| Compound | Space group | System | Functional | Remark | Defect formation enthalpy ΔH_f [eV] |
|---|---|---|---|---|---|
| Pt7SrBa2B2 | C2/m, #12 | point defect B_i^{×}, 36-atom supercell, elemental reference states | BEEF-vdW | doubtful: it includes the strain energy of another functional's geometry | 1.73 |